First-principles data

Q: What does HSE06//r2SCAN+rVV10 give for amorphous SiO2 with 4.1 F per nm² (remark: one small patch, and a learned potential made the glass; the surface is metastable, as it has a lower form; a thin slab's edges, which may be those of its other face)?
A: The conduction band minimum relative to the vacuum level is -2.16 eV.